{"compound": "monoclinic GaAl3SbAs3", "space_group": "No. 6", "method": "GGA-PBEsol", "remark": "doubtful: the gap is so narrow that the bands may be inverted", "conduction-band effective mass [mₑ]": 0.08}
{"compound": "tetragonal Sr2HfZrO6", "space_group": "No. 87", "method": "optB88-vdW", "conduction-band effective mass [mₑ]": 0.66}
{"compound": "monoclinic MoW2S6", "space_group": "No. 8", "system": "two-dimensional crystal, number of layers: 1", "method": "PBE+D3(BJ)", "conduction-band effective mass [mₑ]": 0.38}
{"compound": "ScInAl2Zn2O8", "space_group": "Pm", "method": "WC", "conduction-band effective mass [mₑ]": 0.31}
{"compound": "orthorhombic Sb2Se3", "space_group": "No. 62", "method": "DFT-LDA", "remark": "doubtful", "conduction-band effective mass [mₑ]": 0.48, "experimental value": "electron mass = 2.2 m_e"}
{"compound": "Sn2Ge6S3Se5", "system": "two-dimensional crystal", "method": "GGA-PBE", "conduction-band effective mass [mₑ]": 0.25}
{"compound": "Zr2TiSnN4Cl4", "space_group": "Fmm2", "method": "PBE+rVV10L", "conduction-band effective mass [mₑ]": 0.66}
{"compound": "rhombohedral Sc2AlGaO6", "space_group": "No. 146", "method": "GGA-PBE", "conduction-band effective mass [mₑ]": 0.76}